Within PBEsol, the Hf_Nb defect in NbW2 (space group #227) (1 out of 8) is found to have a substitution energy of -1.01 eV. Within BEEF-vdW, Sb substituting for S (site 5 of 7) in HfSn3S7Se (space group Cm) (1 in 14) (remark: doubtful: it includes the strain energy of another functional's geometry) is found to have a substitution energy of 1.76 eV. The Cd_Zn defect in Cu4ZnAl (space group #12) (1 out of 6) was studied in r²SCAN+rVV10, where its substitution energy equals 0.74 eV. Sb substituting for Ta (site 1 of 3) in TaSe2 (space group P-6m2) (1 in 12) was studied in SevenNet-0 (machine-learned potential) (remark: doubtful: it includes the strain energy of another functional's geometry), where its substitution energy equals 2.27 eV. The Hg_In defect (site 1 of 3) in Sr2In3 (space group #12) (1 out of 18) was studied in SevenNet-0 (machine-learned potential), where its substitution energy equals -0.07 eV. Cl substituting for Se (site 1 of 2) in TiPt2S2Se4 (space group P-3m1) (1 in 16) was studied in PET-MAD-S 1.6 (machine-learned potential) (remark: doubtful: it includes the strain energy of another functional's geometry), where its substitution energy equals 0.15 eV. Ge substituting for As in La2AsSe (space group Pmmn) (1 in 8) was studied in BEEF-vdW (remark: doubtful: it includes the strain energy of another functional's geometry), where its substitution energy equals 1.35 eV. Within HSE06, Cu substituting for Mg in MgIn2O4 (space group Imma) (1 in 4) (remark: doubtful: it includes the strain energy of another functional's geometry) is found to have a substitution energy of 4.84 eV. The P_C defect (site 3 of 3) in Si6C5Ge (space group #21) (1 out of 20) was studied in PBEsol, where its substitution energy equals 0.45 eV. Within PBEsol, the S_Bi defect (4-fold site) in IrBi3O7 (space group #63) (1 out of 12) (remark: doubtful: the cell's symmetry or starting geometry may have kept it from a lower structure) is found to have a substitution energy of 3.62 eV. Within LDA, the H_O defect (site 2 of 4) in Na4GeO4 (sodium orthogermanate) (space group #2) (1 out of 16) (remark: doubtful: it includes the strain energy of another functional's geometry) is found to have a substitution energy of 5.41 eV. Within HSE06, the As_Te defect (site 1 of 2) in Pb8Se5Te3 (space group #12) (1 out of 9) is found to have a substitution energy of 1.54 eV. Within PBEsol, the Mg_Zn defect in Sc3ZnN2 (space group #194) (1 out of 8) is found to have a substitution energy of 0.35 eV. Within HSE06, Cd substituting for Zn in Mg5Zn (space group Pmmm) (1 in 12) is found to have a substitution energy of -0.04 eV. Se substituting for P (site 4 of 6) in GaAl2P3 (space group Pm) (1 in 12) was studied in r2SCAN, where its substitution energy equals 0.79 eV. Within HSE06, the Os_Co defect in Ca2CoNiN2 (space group #47) (1 out of 4) (remark: doubtful: the cell isn't fully relaxed) is found to have a substitution energy of -3.99 eV. The Ag_Zn defect (site 4 of 4) in MgZn2O3 (space group #156) (1 out of 16) was studied in r2SCAN, where its substitution energy equals 4.22 eV. The Hf_La defect (7-fold site) in X1-lanthanum monosilicate (1 out of 8) was studied in HSE06 (remark: doubtful: two programs disagree under PBEsol), where its substitution energy equals 2.68 eV. Within r2SCAN, the Ag_Cu defect in La3Cu4Al4 (space group #121) (1 out of 12) is found to have a substitution energy of 0.05 eV. Within PBEsol, the Ga_Hg defect in TlHgAsS3 (space group #64) (1 out of 4) is found to have a substitution energy of -0.46 eV. The B_C defect (next to 6 Ta) in Zr2Ta2MoC5 (space group #8) (1 out of 15) was studied in MACE-MPA-0 (machine-learned potential), where its substitution energy equals 0.01 eV. The O_P defect (site 2 of 6) in WMo3P6As2 (space group #8) (1 out of 18) was studied in PBEsol, where its substitution energy equals 0.53 eV. The Si_P defect (next to 3 Nb and 3 Ta) in Ta2Nb4As3P3 (space group #5) (1 out of 9) was studied in r2SCAN, where its substitution energy equals 1.60 eV. Within MACE-MPA-0 (machine-learned potential), Nb substituting for Al in AlSb (space group F-43m) (1 in 16) is found to have a substitution energy of 2.22 eV. Hg substituting for Al in HfNb2Al2 (space group P4/mbm) (1 in 12) was studied in rVV10 (remark: doubtful: it includes the strain energy of another functional's geometry), where its substitution energy equals 2.09 eV. Within PBEsol, the Cu_Ni defect in L12 PtNi3 (1 out of 24) is found to have a substitution energy of 0.09 eV. The Cd_In defect (site 1 of 2) in Pt12PdIn3 (space group #123) (1 out of 6) was studied in PET-OMAD-S (machine-learned potential), where its substitution energy equals 0.79 eV. Within r2SCAN, the Ga_As defect (site 1 of 3) in La2RhCo3As4 (space group #21) (1 out of 12) is found to have a substitution energy of 0.88 eV. Within HSE06, Fe substituting for Mo in TiWMo2Si8 (space group P4/mmm) (1 in 8) is found to have a substitution energy of 2.73 eV. The Pd_Au defect in ZrAu (space group #129) (1 out of 16) was studied in HSE06 (remark: doubtful: it includes the strain energy of another functional's geometry), where its substitution energy equals -0.38 eV. The Lu_Ag defect (site 2 of 2) in 4H-metallic silver (1 out of 36) was studied in r²SCAN+D3(BJ) (remark: doubtful), where its substitution energy equals -0.74 eV. Within r2SCAN, the Co_Cr defect (4-fold site) in CuCr5Se8 (space group #119) (1 out of 10) is found to have a substitution energy of 0.68 eV.